Computed values

Calculations on an additional H atom in a-Ta50Si20N30 (single cell, lowest-energy site, Ta neighbors at 1.88, 1.91 and 1.95 Å) with DFT-r2SCAN (remark: a learned potential made the glass) yield a Bader charge of H of -0.60 e, a rough partial volume of H of 1.6 Å³ and a largest displacement of a host atom (one of Ta) of 0.07 Å.
With DFT-r2SCAN, we obtain for an extra H atom in amorphous Ru72B28 (in one cell, at the highest saddle of the easiest endless path, with nearby atoms Ru 1.69, Ru 1.70, Ru 1.78 Å away) (remark: a learned potential made the glass) a Bader charge of H of -0.20 e, a rough partial volume of H of 3.6 Å³ and a largest displacement of a host atom (one of B) of 0.32 Å.
With DFT-r2SCAN, we obtain for an additional H atom in a-Ti42C17N41 (in one cell, at the highest saddle of the easiest endless path, with nearby atoms C 1.11, Ti 1.81, C 1.85 Å away) (remark: a learned potential made the glass) a Bader charge of H of -0.08 e, a rough partial volume of H of 8.2 Å³ and a largest displacement of a host atom (one of C) of 0.34 Å.
With DFT-r2SCAN, we obtain for interstitial H in amorphous Sn-Zn oxide (Sn:Zn = 1:1) (charge 0, with H bonded to Sn at 2.21 Å, and 2.22 Å from the nearest O) (remark: a learned potential made the glass) a Bader charge of H of -0.08 e.